[r2SCAN+D3(BJ)] trigonal ordered HfS0.5Se1.5 in P-3m1, #164, atomically thin sheet, N = 2 layers: avg. NN distance rNN = 2.610 angstrom, z_max − z_min of the atomic positions = 9.324 angstrom, mean interlayer d-spacing = 6.170 angstrom
[PBE] Th2S3-type titanium(III) oxide, (100) face, t_film = 3.9 Å: avg. NN distance rNN = 1.957 angstrom, geometric slab thickness excluding atomic radii = 3.803 angstrom, shortest interatomic distance = 1.862 angstrom
[PBEsol] tetragonal BiZnK in P4/nmm, #129, (100) face, t_film = 4.7 Å: avg. NN distance rNN = 2.939 angstrom, geometric slab thickness excluding atomic radii = 2.854 angstrom, shortest interatomic distance = 2.763 angstrom
[PBEsol] γ-TaNO, (001) face, t_film = 12.8 Å: avg. NN distance rNN = 1.937 angstrom, geometric slab thickness excluding atomic radii = 11.09 angstrom, shortest interatomic distance = 1.871 angstrom
[PBE] BaCdSbF in P4/nmm, (100) surface, 7.0 Å film: avg. NN distance rNN = 2.715 angstrom, geometric slab thickness excluding atomic radii = 5.225 angstrom, shortest interatomic distance = 2.544 angstrom
[PBEsol] monoclinic WGeSi in C2/m, #12, (100) face, t_film = 8.3 Å: avg. NN distance rNN = 2.577 angstrom, geometric slab thickness excluding atomic radii = 6.590 angstrom, shortest interatomic distance = 2.497 angstrom
[PBE] Pt, (001) film, about 10 Å thick, with Cu for the outermost Pt: avg. NN distance rNN = 2.642 angstrom, z_max − z_min of the atomic positions = 7.383 angstrom, substituent–host NN distance in the slab = 2.601 angstrom
[PBE] beta-AlGaO3 in C2/m, #12, (001) face, t_film = 16.8 Å: avg. NN distance rNN = 1.846 angstrom, geometric slab thickness excluding atomic radii = 15.54 angstrom, shortest interatomic distance = 1.777 angstrom
[PBE+D3(BJ)] InGaSe2 in R3m, sheet, 2 layers: avg. NN distance rNN = 2.573 angstrom, z_max − z_min of the atomic positions = 13.28 angstrom, mean interlayer d-spacing = 8.152 angstrom
[PBEsol] orthorhombic ordered PbZr0.5Ti0.5O3 in Amm2, #38, (010) face, t_film = 16.0 Å: avg. NN distance rNN = 2.029 angstrom, geometric slab thickness excluding atomic radii = 15.63 angstrom, shortest interatomic distance = 1.764 angstrom
[LDA] rutile titanium dioxide, (001) face, t_film = 7.3 Å: avg. NN distance rNN = 1.849 angstrom, geometric slab thickness excluding atomic radii = 5.841 angstrom, shortest interatomic distance = 1.788 angstrom
[PBEsol] zinc-blende gallium bismuthide in F-43m, #216, (110) face, t_film = 13.4 Å: avg. NN distance rNN = 2.732 angstrom, geometric slab thickness excluding atomic radii = 11.79 angstrom, shortest interatomic distance = 2.718 angstrom